Simulation summary

[r²SCAN] Ti in fcc Cu (at the Σ5 (001) twist GB), boundary loaded with 1.56 solute atoms per nm² (remark: this method missed its lab check): segregation energy from its most stable site in bulk Cu (negative if bound) (most stable site) = -0.30 eV